First-principles data

Formula; Case; Theory; E_⊥(Co) at t = 117.78 fs [eV]; E_⊥(Co) at t = 148.63 fs [eV]; E_⊥(Co) at t = 194.07 fs [eV]
bare Co(0001); recoil ejection of Co from the surface, kick 50° from the outward normal at a random open azimuth to the Co atom, which has 9 Co-Co bonds to the surface and is outermost, 0.63 nm² cell at 0 K, one trajectory after a recoil of 8.514 eV; r2SCAN molecular dynamics; 0.98; 0.55; 0.29